[r2SCAN+rVV10] Pca2_1 Hf0.5Zr0.5O2(111) ferroelectric capacitor with Pt(111) electrodes under short-circuit boundary conditions, 6 cation planes thick, ordered alloy, fcc Pt strained to fit the film, abrupt single-domain model, polarization counted from cubic fluorite, with 1/2 O added for each outermost cation at its top interface, polarized toward the top interface, at the interface that the polarization points away from (remark: not checked against measurements; an electrode reconstructed; the film became distorted at an interface): density of atomic contacts across the interface between film-side Zr and electrode-side Pt = 8.8 per nm², min. contact length (film Zr to electrode Pt) = 3.17 Å, average length of interfacial contacts between Zr atoms of the film and Pt atoms of the electrode = 3.38 Å